Al2V2O7 in P-1, triclinic
functional: HSE06
theoretical E_gap: 2.42 eV